Simulation summary

a search for hops corrected in HSE06 (with a learned potential, which alone relaxed some or all structures) predicts that tetragonal LiMnO2 (space group I41/amd) (ion: Li, by: vacancy, directions: 3) has an activation energy for lithium migration in all three dimensions by the vacancy mechanism, calculated with HSE06 of 0.24 eV.